alpha-aluminum(III) oxide (R-3c), pair made of a substitutional carbon impurity at the aluminum site and a substitutional lanthanum impurity at the aluminum site, charge 0, spin 1/2, about C1 symmetry by PBEsol on HSE06 geometries → spin population summed over all Al atoms 0.04 electrons, spin population summed over all C atoms 0.64 electrons, spin population summed over all La atoms 0.01 electrons, spin population summed over all O atoms 0.32 electrons
wurtzite AlN (P63mc), C on N's site next to O on N's site, charge -1, spin 1/2, about Cs symmetry by HSE06 hybrid DFT (remark: this charge is never the stable one) → spin population summed over all Al atoms 0.60 electrons, spin population summed over all C atoms 0.00 electrons, spin population summed over all N atoms 0.29 electrons, spin population summed over all O atoms 0.10 electrons